DFT results

| Formula | Symmetry | Theory | Result |
|---|---|---|---|
| Sr6PuO8 | Fm-3m | r²SCAN+U | dNN(Pu–O) 2.25 Å; dNN(Sr–O) 2.57 Å |
| Pb2CuCl6 | P21/c | r²SCAN+U+rVV10 | dNN(Cu–Cl) 2.29 Å; dNN(Pb–Cl) 2.85 Å |
| EuHfRh2 | P4/mmm | r2SCAN meta-GGA | dNN(Hf–Rh) 2.75 Å; dNN(Eu–Rh) 3.14 Å |
| Na8PbSi6O18 | R-3m | r2SCAN meta-GGA | dNN(Si–O) 1.58 Å; dNN(Pb–O) 2.15 Å; dNN(Na–O) 2.28 Å |
| LiTlS2 | Pna21 | r2SCAN meta-GGA | dNN(Li–S) 2.44 Å; dNN(Tl–S) 2.54 Å |
| MgNb2Co3Bi3 | Cc | r2SCAN meta-GGA | dNN(Nb–Co) 2.48 Å; dNN(Co–Bi) 2.57 Å; dNN(Mg–Co) 2.70 Å |
| Zr3Ir2CuZn2Al | Amm2 | r2SCAN meta-GGA | dNN(Cu–Al) 2.47 Å; dNN(Cu–Zn) 2.50 Å; dNN(Ir–Al) 2.69 Å; dNN(Zr–Ir) 2.75 Å |
| Ti4C2BiSb | P-6m2 | r2SCAN meta-GGA | dNN(Ti–C) 2.15 Å; dNN(Ti–Sb) 2.89 Å; dNN(Ti–Bi) 3.02 Å |
| C16H18N2 | P-1 | r²SCAN+rVV10 | dNN(C–H) 1.08 Å; NN N–N separation 1.26 Å; NN C–C separation 1.38 Å |
| Ce3PuO7 | Cmcm | r²SCAN+U | dNN(Pu–O) 2.22 Å; dNN(Ce–O) 2.31 Å |
| ZrPt12Sn3 | P4/mmm | r2SCAN meta-GGA | NN Pt–Pt separation 2.82 Å; dNN(Zr–Pt) 2.82 Å; dNN(Pt–Sn) 2.84 Å |
| Cs2Ti5O11 | C2/m | r2SCAN meta-GGA | dNN(Ti–O) 1.71 Å; dNN(Cs–O) 2.93 Å |
| La3MnC3 | Cmcm | r2SCAN meta-GGA | dNN(Mn–C) 1.79 Å; dNN(La–C) 2.55 Å |
| SrAg3Ga2 | P6/mmm | r2SCAN meta-GGA | dNN(Ag–Ga) 2.73 Å; dNN(Sr–Ga) 3.34 Å |
| GaCrRhO6 | P42nm | r2SCAN meta-GGA | dNN(Cr–O) 1.88 Å; dNN(Rh–O) 1.94 Å; dNN(Ga–O) 1.96 Å |
| CuAg4Au4 | I4/mmm | r2SCAN meta-GGA | NN Ag–Ag separation 2.79 Å; dNN(Cu–Au) 2.80 Å |
| Ba2Sr6Ca | C2/m | r2SCAN meta-GGA | dNN(Sr–Ca) 4.07 Å; NN Sr–Sr separation 4.07 Å; dNN(Ba–Ca) 4.10 Å |
| YCo2GeP | I4mm | r2SCAN meta-GGA | dNN(Co–P) 2.21 Å; dNN(Co–Ge) 2.33 Å; dNN(Y–Co) 3.02 Å |
| Mg2ScPaS6 | R3 | r2SCAN meta-GGA | dNN(Mg–S) 2.54 Å; dNN(Sc–S) 2.57 Å; dNN(Pa–S) 2.64 Å |
| Hf2Zr3Ni2 | C2/m | r2SCAN meta-GGA | dNN(Zr–Ni) 2.57 Å; dNN(Hf–Ni) 2.64 Å |
| Ti8PtCu3 | P4/mmm | r2SCAN meta-GGA | dNN(Ti–Cu) 2.68 Å; dNN(Ti–Pt) 2.77 Å |
| ordered BaPt3Ga0.5Al0.5 | R-3m | r2SCAN meta-GGA | dNN(Pt–Ga) 2.48 Å; dNN(Pt–Al) 2.54 Å; dNN(Ba–Pt) 3.22 Å |
| NaLuP2S6 | P-1 | r2SCAN meta-GGA | dNN(P–S) 2.01 Å; dNN(Lu–S) 2.72 Å; dNN(Na–S) 2.89 Å |
| Ba3Au | Pnma | r2SCAN meta-GGA | dNN(Ba–Au) 3.32 Å |